DFT results

Ag2Te3S (Cc, No. 9)
functional: DFT (PBEsol)
remark: without LO-TO splitting
highest zone-center phonon: 197 cm⁻¹

In4GeS3 (100) surface (I4/mmm, No. 139), 8.4 Å thick
functional: DFT (PBEsol)
density of states within about 0.2 eV of the Fermi level: 0.255 states/eV per atom

Cd3ZnSTe2Se (Pm, No. 6)
functional: Stillinger-Weber (force field)
transverse speed of sound in a polycrystal: 2.080 km/s
elastic Debye temperature: 226.7 K

Fr2NaTlCl6 (Fm-3m), Hg substituting for Na, 1 in 4
functional: r²SCAN+D4
substitution energy: 3.1 eV

Er (P63/mmc)
functional: BEEF-vdW
density of states within about 0.2 eV of the Fermi level: 6.566 states/eV per atom
mean Fermi velocity: 0.623 10⁵ m/s
spin polarisation near the Fermi level: -70.00 %
largest spin moment on one atom: 2.378 μB
measured: ordered moment 9 μB (hcp, for Er, neutron diffraction)

Hf4GeSi (101) surface (P4/mcc, No. 124), 4.1 Å thick
functional: HSE06 hybrid DFT
work function: 3.7 eV

KBr2Cl (Cm, No. 8), Se on the Br site (3-fold site), sublattice concentration 1/16
functional: DD-r²SCANH
remark: doubtful
calculated widest gap near the Fermi level: 3.162 eV

CaLa2InO (P4/mmm, No. 123)
functional: r²SCAN+D3(BJ)
density of states within about 0.4 eV of the Fermi level: 0.534 states/eV per atom